Task: estimate the HSE06 on r2SCAN geometries result for a Zn atom (bonded to 5 O at 1.98 to 2.35 Å) in amorphous InGaZnO4 (defect-free, quenched sample 1) (remark: such values missed their lab check; a learned potential made the glass).
Answer: nuclear quadrupole coupling constant C_Q of ⁶⁷Zn 16.7 MHz